Computed values

compound, system, method, remark, result
CO2 adsorbed on Ir(100), -, r2SCAN+rVV10//rev-vdW-DF2, the same calculation in rev-vdW-DF2 missed its lab check, "surface binding energy of the adsorbate, Eb (negative if bound) -0.59 eV; ΔE_form with H2O, CH4 and H2 gases as the energy reference 1.73 eV"
β-Si3N4(0001) with 6.0 Cl and 6.0 NH per nm² and adsorbed WF6, 0.67 intact molecules per nm², ωB97M-V//r2SCAN+rVV10, "not checked against measurements; at best metastable, as a reacted form is lower in r2SCAN+rVV10", "adsorption energy, negative when adsorption is favourable -0.24 eV"
CH3 on the Si-terminated CoSi2(111) surface with a precoverage of 3.4 EtCp per nm², surface cell area 1.49 nm², optB88-vdW//rev-vdW-DF2, the same calculation in rev-vdW-DF2 missed its lab check on clean surfaces; the layer has a lower arrangement that the search missed, "surface binding energy of the adsorbate, Eb (negative if bound) -2.35 eV"
TiI4 adsorbed on Al-terminated Al3Ti(110) precovered with 6.4 I per nm², 1.4 nm² cell, optB88-vdW//rev-vdW-DF2, the same calculation in rev-vdW-DF2 missed its lab check on clean surfaces; the layer has a lower arrangement that the search missed, "surface binding energy of the adsorbate, Eb (negative if bound) -0.77 eV"
SiH3(NiPr2) adsorbed on a free monolayer of WS2, "coverage 0.72 per nm², intact", HSE06-D3//r2SCAN+rVV10, not checked against measurements, "adsorption energy, negative when adsorption is favourable -0.77 eV"
Ru(acac)2(CO)2 adsorbed on Ru(10-15) precovered with 5.9 Al per nm², "1.69 nm² cell, acac: acetylacetonate", RPBE//rev-vdW-DF2, the same calculation in rev-vdW-DF2 missed its lab check on clean surfaces, "surface binding energy of the adsorbate, Eb (negative if bound) -1.43 eV"
"SiMe3Cl adsorbed on fluorinated monoclinic ZrO2(001), with 7.5 bridging F per nm²", 0.93 intact molecules per nm², HSE06-D3//r2SCAN+rVV10, "not checked against measurements; at best metastable, as a reacted form is lower in r2SCAN+rVV10", "adsorption energy, negative when adsorption is favourable -0.90 eV"
"adsorbed CH3 on Al3Sc(111) (mixed Al/Sc termination, Br precoverage 8.6 nm⁻²)", surface cell area 1.16 nm², rev-vdW-DF2, this method missed its lab check on clean surfaces, "surface binding energy of the adsorbate, Eb (negative if bound) -1.31 eV; coverage-induced change in adsorption energy from the clean surface (positive if weaker) 0.86 eV"
"CH3N(CH3)CH2C(CH3)O* on Al/Cu-terminated η2-CuAl(001), Miller indices in the b < c < a setting", -, RPBE//rev-vdW-DF2, the same calculation in rev-vdW-DF2 missed its lab check, "surface binding energy of the adsorbate, Eb (negative if bound) -1.32 eV; energy of formation from CH4(g), H2O(g), NH3(g) and H2(g) 5.06 eV"
Si2H6 on Co/Si-terminated CoSi(100) in the presence of preadsorbed PF3 (4.3 × 10¹⁴ cm⁻²), surface cell area 1.17 nm², RPBE//rev-vdW-DF2, the same calculation in rev-vdW-DF2 missed its lab check on clean surfaces, "surface binding energy of the adsorbate, Eb (negative if bound) 0.03 eV"
RuCp2 adsorbed on bare rutile GeO2(110), 0.93 intact molecules per nm², RPBE-D3//r2SCAN+rVV10, not checked against measurements; depends on the slab's thickness, "adsorption energy, negative when adsorption is favourable -0.77 eV"
Mo(C6H6)(CO)3 adsorbed on Mo(110) precovered with 11.4 H per nm², 1.75 nm² cell, r2SCAN+rVV10//rev-vdW-DF2, the same calculation in rev-vdW-DF2 missed its lab check on clean surfaces, "surface binding energy of the adsorbate, Eb (negative if bound) -5.09 eV"